Calculated properties

We ran CCSD(T)//ωB97X-D3(BJ) on the gas-phase ion-pair formation e⁻ + LaH(iPr)2 → La(iPr)2⁺ + H⁻ + e⁻ (remark: not checked against measurements) and found that its thermodynamic energy threshold E_thr at 0 K is 6.61 eV. We ran r2SCAN-D4//ωB97X-D3(BJ) on the gas-phase dissociative ionization e⁻ + NbF4(NEtMe) → NbF4⁺ + NEtMe + 2 e⁻ (remark: not checked against measurements) and found that its thermodynamic energy threshold E_thr at 0 K is 11.07 eV. We ran CCSD(T)//ωB97X-D3(BJ) on the gas-phase dissociative electron attachment e⁻ + P(NMe2)3 → P(NMe2)2 + NMe2⁻ (remark: not checked against measurements) and found that its thermodynamic energy threshold E_thr at 0 K is 2.50 eV. When the gas-phase dissociative electron attachment e⁻ + TiCp(OMe) → TiCp + OCH3⁻ is calculated with CCSD(T)//ωB97X-D3(BJ) (remark: not checked against measurements; a ground state's spin is unsure), the thermodynamic energy threshold E_thr at 0 K is 3.65 eV. We ran CCSD(T)//ωB97X-D3(BJ) on the gas-phase dissociative ionization e⁻ + SbMe2(tBu) → SbMe2 + tBu⁺ + 2 e⁻ (remark: not checked against measurements) and found that its thermodynamic energy threshold E_thr at 0 K is 9.02 eV. When the gas-phase dissociative ionization e⁻ + ZrCl3(hmds) → ZrCl2(hmds) + Cl⁺ + 2 e⁻ (hmds: bis(trimethylsilyl)amido) is calculated with PBE0-D3(BJ)//ωB97X-D3(BJ) (remark: not checked against measurements), the thermodynamic energy threshold E_thr at 0 K is 17.92 eV. We ran ωB97M-V//ωB97X-D3(BJ) on the capture of a free electron by vapor-phase SbH2(NiPr2) with dissociation to SbH2⁻ + NiPr2 (remark: not checked against measurements) and found that its thermodynamic energy threshold E_thr at 0 K is 0.64 eV. When the gas-phase dissociative electron attachment e⁻ + SnEt2Cl2 → SnEtCl2⁻ + C2H5 is calculated with CCSD(T)//ωB97X-D3(BJ) (remark: not checked against measurements), the thermodynamic energy threshold E_thr at 0 K is -0.33 eV.